Calculated properties

orthorhombic indium monosulfide [Pnnm], Bi substituting for In (Bi_In), sublattice concentration 1/16 / DFT-PBEsol (remark: doubtful: it relaxed to a cell whose proportions differ from the given one's by over 8%) / computed gap between filled and empty levels 0.059 eV